First-principles data

Formula; Symmetry; System; Functional; Result
wurtzite aluminium nitride; #186; Ti_Al–Hf_Al center, charge +1, spin 1/2, about Cs symmetry, nucleus: Al with 4 N at 1.87 to 1.90 Å, 3.17 Å from the atom with the most spin, mean of 2 alike; HSE06; "quadrupole coupling eQVzz/h of ²⁷Al 2.11 MHz; field-gradient asymmetry η 0.87; net spin on the atom (in its Voronoi cell) 0.003 electrons; net s spin on the atom (in its PAW sphere) 0.001 electrons; net p spin on the atom (in its PAW sphere) 0.001 electrons"
α-Al2O3; R-3c; C on Al's site next to Si on Al's site, charge +1, spin 1/2, about C3 symmetry, nucleus: Al with 6 O at 1.82 to 2.17 Å, 3.0 Å from the atom with the most spin, mean of 3 alike; PBEsol on HSE06 geometries; "quadrupole coupling eQVzz/h of ²⁷Al 4.90 MHz; net spin on the atom (in its Voronoi cell) 0.004 electrons"